First-principles data

Calculations on Na₃TaTe₄ (space group P-42₁c) with DFT (PBE) yield a crystallographic density Dx of 4.77 g/cm3 and an energy of cohesion of 3.25 eV atom⁻¹.
With r2SCAN+U, we obtain for ZnNi3Al2O8 (space group Cm) a crystallographic density Dx of 5.23 g/cm3 and a DOS(EF) of 0.344 per eV per atom.
With r2SCAN+U, we obtain for MnPdF₅ (space group C2/c) a crystallographic density Dx of 4.60 g/cm3 and a formation energy ΔEcp relative to the most competing phases of 35 meV atom⁻¹.
Calculations on LaNi₅Si₂P (space group Cmcm) with r2SCAN meta-GGA yield a crystallographic density Dx of 6.98 g/cm3, a formation energy ΔEcp relative to the most competing phases of 24 meV atom⁻¹, an energy of cohesion of 5.19 eV atom⁻¹ and a DOS(EF) of 0.56 per eV per atom.
With r2SCAN+U, we obtain for FeO (space group P2₁/c) a crystallographic density Dx of 4.73 g/cm3 and a formation energy ΔEcp relative to the most competing phases of 63 meV atom⁻¹. Experiment gives FeO (Fm-3m) a density of 5.86 g/cm³ (298 K).
With r2SCAN meta-GGA, we obtain for Hg₃AlF₆ (space group R-3m) a crystallographic density Dx of 7.14 g/cm3, a formation energy ΔEcp relative to the most competing phases of 127 meV atom⁻¹ and an energy of cohesion of 3.26 eV atom⁻¹.
Calculations on Na₃AlH₆ (space group Fm-3m) with r2SCAN meta-GGA yield a crystallographic density Dx of 1.49 g/cm3, a formation energy ΔEcp relative to the most competing phases of 34 meV atom⁻¹ and an energy of cohesion of 2.31 eV atom⁻¹. In the lab, Na3AlH6 (P21/c) shows a density of 1.45 g/cm³.
Calculations on PtBS (space group P21/c) with r2SCAN meta-GGA yield a crystallographic density Dx of 9.73 g/cm3 and an energy of cohesion of 5.27 eV atom⁻¹.
Calculations on BaSeS₂ (space group P-42₁m) with r2SCAN meta-GGA yield a crystallographic density Dx of 4.47 g/cm3, a formation energy ΔEcp relative to the most competing phases of -6 meV atom⁻¹ and an energy of cohesion of 3.89 eV atom⁻¹.
Calculations on Cs₃SbTe₄ (space group I-43m) with r2SCAN meta-GGA yield a crystallographic density Dx of 4.34 g/cm3 and a formation energy ΔEcp relative to the most competing phases of 34 meV atom⁻¹.
Calculations on Na2PdSe2 (space group Cmc21) with r2SCAN+rVV10 yield a crystallographic density Dx of 4.68 g/cm3, a formation energy ΔEcp relative to the most competing phases of -30 meV atom⁻¹ and an energy of cohesion of 3.36 eV atom⁻¹.
Calculations on Ba(OH)₂·H₂O (space group Pmc2₁) with DFT (PBE) yield a crystallographic density Dx of 3.54 g/cm3, a formation energy ΔEcp relative to the most competing phases of -3 meV atom⁻¹ and an energy of cohesion of 4.07 eV atom⁻¹. As measured, Ba(OH)2(H2O) (phase not stated) has a density of 3.743 g/cm³ (powder, relative density).